Ti4Nb3Al9 (space group P4/mmm); LAK; density of states within about 0.4 eV of the Fermi level: 0.553 states/eV per atom